DFT results

According to LAK on r²SCAN geometries, an O atom (bonded to 2 Ga and 1 Zn; to 1 In, 2 Ga and 1 Zn without the defect; 3.44 Å from the defect) at interstitial H (charge -1; as a hydroxyl; nearest metals Ga at 2.5 Å, Zn at 2.6 Å, Zn at 2.7 Å, In at 2.7 Å and Zn at 2.8 Å) in non-crystalline InGaZnO$_{4}$ formed by cooling at 270 kelvin per picosecond (remark: such values missed their lab check; a learned potential made the glass; it may ionize in a larger cell; metals trap two of the electrons, and in HSE06 such forms are almost never as stable as charge +1; includes a lasting rearrangement of the glass) has a quadrupole coupling C_Q of ¹⁷O of 3.23 MHz.

According to HSE06 on r²SCAN geometries, an O atom (bonded to 2 In, 1 Ga and 1 Zn; 2.78 Å from the defect) at an O vacancy holding two H (charge 0; as two H on metals; the missing O was bonded to 3 In and 1 Ga; nearest metals In at 2.2 Å, In at 2.2 Å, In at 2.2 Å, Ga at 2.3 Å and In at 3.1 Å) in amorphous In-Ga-Zn oxide (In:Ga:Zn = 4:1:1) (remark: such values missed their lab check; a learned potential made the glass) has a quadrupole coupling C_Q of ¹⁷O of -2.98 MHz.

At the HSE06 on r²SCAN geometries level, an O atom (bonded to 4 Zn at 1.87 to 2.40 Å) in In-Zn-O in the amorphous phase (In:Zn at. ratio 1:3) (quenched structure 2, no defects) (remark: such values missed their lab check; a learned potential made the glass) shows a quadrupole coupling C_Q of ¹⁷O of 1.87 MHz.

At the HSE06 on r²SCAN geometries level, an O atom (bonded to 1 In and 2 Ga at 1.85 to 2.19 Å) in amorphous mixed oxide of indium, gallium and zinc in the atomic proportions 1:2:1 (quenched structure 2, no defects) (remark: such values missed their lab check; a learned potential made the glass) shows a quadrupole coupling C_Q of ¹⁷O of 4.72 MHz.

At the LAK on r²SCAN geometries level, an O atom (bonded to 3 In; 2.55 Å from the defect) at interstitial H (charge -1; as a hydroxyl; nearest metals In at 2.4 Å, In at 2.5 Å, In at 2.6 Å, Ga at 2.9 Å and In at 2.9 Å) in In-Ga-O in the amorphous phase (In:Ga at. ratio 3:1) (remark: such values missed their lab check; a learned potential made the glass; it may ionize in a larger cell; metals trap two of the electrons, and in HSE06 such forms are almost never as stable as charge +1) shows a quadrupole coupling C_Q of ¹⁷O of 4.99 MHz.

According to HSE06 on r²SCAN geometries, an O atom (neighbours Zn at 2.03 Å (which has 4 O), In at 2.10 Å (5 O), In at 2.11 Å (6 O), In at 2.17 Å (6 O); 3.94 Å from the defect) at an O vacancy holding one H (charge -1; as H on metal; the missing O was bonded to 1 In and 3 Zn; nearest metals Zn at 1.6 Å, Zn at 1.8 Å, In at 2.0 Å, Zn at 2.2 Å and Zn at 3.1 Å) in amorphous mixed oxide of indium, gallium and zinc in the atomic proportions 5:1:6 (remark: such values missed their lab check; a learned potential made the glass; it may ionize in a larger cell; metals trap two of the electrons, and in HSE06 such forms are almost never as stable as charge +1) has a quadrupole coupling C_Q of ¹⁷O of 3.75 MHz and a field-gradient asymmetry η of 0.53.

According to r2SCAN, an O atom (bonded to 1 Ga and 2 Zn; 1.73 Å from the defect) at interstitial H (charge -1; as a hydroxyl; nearest metals Zn at 2.5 Å, Zn at 2.5 Å, Zn at 2.5 Å, Zn at 2.6 Å and Zn at 3.1 Å) in amorphous In-Ga-Zn oxide (In:Ga:Zn = 1:1:4) (remark: such values missed their lab check; a learned potential made the glass; metals trap two of the electrons, and in HSE06 such forms are almost never as stable as charge +1) has a quadrupole coupling C_Q of ¹⁷O of 2.38 MHz and a field-gradient asymmetry η of 0.14.

According to LAK on r²SCAN geometries, an O atom (of a hydroxyl; neighbours Ga at 1.95 Å (which has 5 O), Ga at 2.03 Å (6 O), In at 2.32 Å (5 O); H at 0.994 Å; 0.99 Å from the defect) at interstitial H (charge +1; as a hydroxyl; nearest metals Ga at 2.5 Å, Ga at 2.6 Å, Ga at 2.6 Å, In at 2.8 Å and In at 2.9 Å) in amorphous In-Ga oxide (In:Ga = 2:1) (remark: such values missed their lab check; a learned potential made the glass) has a quadrupole coupling C_Q of ¹⁷O of -5.39 MHz and a field-gradient asymmetry η of 0.75.

At the HSE06 on r²SCAN geometries level, an O atom (bonded to 1 In and 2 Ga; 2.79 Å from the defect) at an O vacancy holding one H (charge +1; as H on metal; the missing O was bonded to 2 In, 1 Ga and 1 Zn; nearest metals In at 2.0 Å, In at 2.2 Å, Ga at 2.3 Å, Zn at 2.9 Å and Ga at 3.3 Å) in amorphous mixed oxide of indium, gallium and zinc in the atomic proportions 3:1:2 (remark: such values missed their lab check; a learned potential made the glass) shows a quadrupole coupling C_Q of ¹⁷O of 5.49 MHz.

At the LAK on r²SCAN geometries level, an O atom (bonded to 2 Ga and 1 Zn; 3.11 Å from the defect) at an O vacancy holding one H (charge -1; as H on metal; the missing O was bonded to 3 Ga; nearest metals Ga at 1.9 Å, Ga at 1.9 Å, Ga at 2.3 Å, Zn at 3.2 Å and Ga at 3.3 Å) in amorphous Ga-Zn oxide (Ga:Zn = 2:1) (remark: such values missed their lab check; a learned potential made the glass; metals trap two of the electrons, and in HSE06 such forms are almost never as stable as charge +1) shows a quadrupole coupling C_Q of ¹⁷O of 4.44 MHz.

At the r2SCAN level, an O atom (bonded to 1 In, 1 Ga and 2 Zn; 3.76 Å from the defect) at interstitial H (charge -1; as H on metal; nearest metals Zn at 1.8 Å, In at 1.9 Å, Ga at 2.7 Å, In at 3.2 Å and Ga at 3.2 Å) in amorphous mixed oxide of indium, gallium and zinc in the atomic proportions 1:3:2 (remark: such values missed their lab check; a learned potential made the glass; usually not the lowest form at this charge) shows a quadrupole coupling C_Q of ¹⁷O of -3.82 MHz and a field-gradient asymmetry η of 0.40.

At the LAK on r²SCAN geometries level, an O atom (bonded to 3 In at 2.03 to 2.18 Å) in amorphous mixed oxide of indium, gallium and zinc in the atomic proportions 10:1:1 (quenched structure 3, no defects) (remark: such values missed their lab check; a learned potential made the glass) shows a quadrupole coupling C_Q of ¹⁷O of 3.78 MHz.

According to HSE06 on r²SCAN geometries, an O atom (bonded to 3 Ga; 2.81 Å from the defect) at interstitial H (charge -1; as a hydroxyl; nearest metals Ga at 2.5 Å, In at 2.7 Å, Ga at 2.8 Å, In at 3.1 Å and Ga at 3.3 Å) in In-Ga-O in the amorphous phase (In:Ga at. ratio 1:1) (remark: such values missed their lab check; a learned potential made the glass; it may ionize in a larger cell; metals trap two of the electrons, and in HSE06 such forms are almost never as stable as charge +1; includes a lasting rearrangement of the glass) has a quadrupole coupling C_Q of ¹⁷O of 6.69 MHz.